Calculated properties

With TASK, we obtain for an N vacancy near the interface of SiO2 on Si3N4 (interface 2, depth 6.2 Å into a-Si3N4, 3 silicon neighbors) (remark: one site in one model; a metastable level in HSE06; the same calculation in HSE06 missed its lab check) a transition level above valence band of amorphous Si3N4 (-1/-2) of 2.74 eV and a transition level above valence band of amorphous Si3N4 (-2/-3) of 2.88 eV.